## La2Ir4RhGe3 [C222], Pt substituting for Ir (site 1 of 3), 1 in 12
r²SCAN-L results
density of states within about 0.4 eV of the Fermi level: 0.607 states/eV per atom

## hexagonal hafnium diboride, Li incorporated on the Hf sublattice (LiHf), substitution level 1/8
r²SCAN results
density of states within about 0.4 eV of the Fermi level: 0.127 states/eV per atom

## Au3Co2Ti3 [No. 189], Cd incorporated on the Au sublattice (CdAu), substitution level 1/9
optB88-vdW results
density of states within about 0.4 eV of the Fermi level: 0.738 states/eV per atom

## TiRuBi2O8 [Amm2]
MGGAC results
density of states within about 0.4 eV of the Fermi level: 0.373 states/eV per atom

## Cu4Ag [No. 139], Au incorporated on the Cu sublattice (AuCu) (next to 12 Cu), substitution level 1/20
r²SCAN+rVV10 results
density of states within about 0.4 eV of the Fermi level: 0.266 states/eV per atom

## V4TiTaHf2Ge4 [No. 38]
BEEF-vdW results
remark: doubtful: the average over energy may be far from the value at the Fermi level itself, and can even change the other way
density of states within about 0.4 eV of the Fermi level: 0.498 states/eV per atom

## Ga3Mg [No. 139], neutral Ga vacancy (VGa) (site 1 of 2), 36-atom supercell
HSE results
density of states within about 0.4 eV of the Fermi level: 0.338 states/eV per atom

## TaNb5C6 [R32], S substituting for C (site 3 of 3), 1 in 12
GGA-PBEsol results
density of states within about 0.4 eV of the Fermi level: 0.465 states/eV per atom

## NiSi [Pmmn], Mg substituting for Ni, 1 in 16
GGA-PBEsol results
density of states within about 0.4 eV of the Fermi level: 0.344 states/eV per atom

## MoWTa2C4 [No. 156], neutral C vacancy (VC) (next to 3 Mo and 3 Ta), 32-atom supercell
HSE12s results
density of states within about 0.4 eV of the Fermi level: 0.324 states/eV per atom

## IrLaGe2Si [No. 107], neutral Si-on-Ge antisite (SiGe), 25-atom supercell
r²SCAN+D3(BJ) results
density of states within about 0.4 eV of the Fermi level: 0.300 states/eV per atom

## Ga3Ni4Ge [No. 146], neutral Ge-on-Ni antisite (GeNi) (next to 6 Ga, 1 Ge and 6 Ni), 32-atom supercell
SOGGA results
density of states within about 0.4 eV of the Fermi level: 0.352 states/eV per atom

## MgCdCu3Ga [P63mc]
GGA-PBEsol results
density of states within about 0.4 eV of the Fermi level: 0.199 states/eV per atom
energy of mixing from Mg2Cu3Ga and Cd2Cu3Ga in the P63/mmc structure: -22.70 meV/atom

## In2Ba3Sb4 [No. 12]
r²SCAN results
density of states within about 0.4 eV of the Fermi level: 0.160 states/eV per atom

## In4B4P2Sb5As [No. 42]
MS-PBEl results
density of states within about 0.4 eV of the Fermi level: 0.096 states/eV per atom

## TaFePd14 [P4/mmm], In substituting for Pd (site 4 of 5), 1 in 28
MS-PBEl results
density of states within about 0.4 eV of the Fermi level: 0.876 states/eV per atom
spin polarisation near the Fermi level: -8.39 %
net spin moment of the cell: 8.419 μB
largest spin moment on one atom: 3.434 μB

## Nb4InGaC2 [P-6m2], neutral In vacancy, 32-atom cell
GGA-PBEsol results
density of states within about 0.4 eV of the Fermi level: 0.457 states/eV per atom

## Ga4PdSc [No. 11], neutral Pd vacancy (VPd), 24-atom supercell
r²SCAN results
density of states within about 0.4 eV of the Fermi level: 0.315 states/eV per atom

## ScTiCu4GaAl [P4/mmm], Sn substituting for Al, 1 in 4
r²SCAN results
density of states within about 0.4 eV of the Fermi level: 0.300 states/eV per atom

## W2NbTaC3 [No. 160], neutral W vacancy (VW) (3-fold site), 28-atom supercell
r²SCAN+SOC results
density of states within about 0.4 eV of the Fermi level: 0.369 states/eV per atom

## Rh3Ca2As [No. 166]
HSE results
density of states within about 0.4 eV of the Fermi level: 0.377 states/eV per atom

## Ga5AuLa [No. 123]
DFT-LDA results
density of states within about 0.4 eV of the Fermi level: 0.413 states/eV per atom

## Pd3SbO8 [R-3m], neutral H interstitial, 24-atom cell
HSE results
density of states within about 0.4 eV of the Fermi level: 0.110 states/eV per atom

## HfNbMn2 [P4/mmm], W substituting for Nb, 1 in 8
r²SCAN results
density of states within about 0.4 eV of the Fermi level: 0.669 states/eV per atom
spin polarisation near the Fermi level: -44.89 %
net spin moment of the cell: 3.569 μB
largest spin moment on one atom: 0.511 μB